## Na3Tl2Br5 (space group C2/m, monoclinic)
rev-vdW-DF2 results
conduction-band effective mass: 0.64 m_0